DFT results

amorphous InGaZnO4 of low density (5.53 g/cm³), In atom (bonded to 6 O; to 4 O without the defect; 2.63 Å from the defect) at interstitial H (charge -1; as a hydroxyl; nearest metals Ga at 2.4 Å, In at 2.6 Å, In at 2.8 Å, Ga at 2.8 Å and In at 2.8 Å) by DFT (r2SCAN) (remark: such values missed their lab check, which had only other elements; a learned potential made the glass; the structure isn't a minimum in HSE06; metals trap two of the electrons, and in HSE06 such forms are almost never as stable as charge +1; includes a lasting rearrangement of the glass) => quadrupole coupling C_Q of ¹¹⁵In 174 MHz, field-gradient asymmetry η 0.64